Simulation summary

1. shorted TiC/KNbO₃/TiC ferroelectric capacitor (tetragonal P4mm film, all layers (001)-oriented), 17 cation planes thick, ending in NbO2, rock-salt TiC strained to fit the film, abrupt single-domain model, at the interface that the polarization points toward: r²SCAN+rVV10 (remark: not checked against measurements; the electrode is strained by up to 8.1%) number of contacts from film Nb to electrode C, normalized by interface area 6.3 per nm², shortest Nb(film)–C(electrode) distance 2.14 Å, ⟨d⟩ of Nb(film)–C(electrode) contacts 2.14 Å, number of contacts from film O to electrode Ti, normalized by interface area 12.7 per nm², shortest O(film)–Ti(electrode) distance 2.22 Å, ⟨d⟩ of O(film)–Ti(electrode) contacts 2.22 Å